Calculated properties

## barium strontium rhodium oxide (BaSrRhO₃) (space group C2/m, monoclinic)
DFT-r2SCAN results
mean Ba on-site force constant: 103 N/m
mean Sr on-site force constant: 110 N/m
mean Rh on-site force constant: 289 N/m
mean O on-site force constant: 132 N/m

## delafossite CuGaO2 (space group R-3m)
DFT-r2SCAN results
mean Cu on-site force constant: 169 N/m
mean Ga on-site force constant: 283 N/m
mean O on-site force constant: 253 N/m

## 1T-RhTe₂
r²SCAN+rVV10 results
mean Rh on-site force constant: 158 N/m
mean Te on-site force constant: 113 N/m

## ZnPt(CN)4 (space group P42/mcm)
DFT-r2SCAN results
mean Zn on-site force constant: 186 N/m
mean Pt on-site force constant: 447 N/m
mean C on-site force constant: 769 N/m
mean N on-site force constant: 706 N/m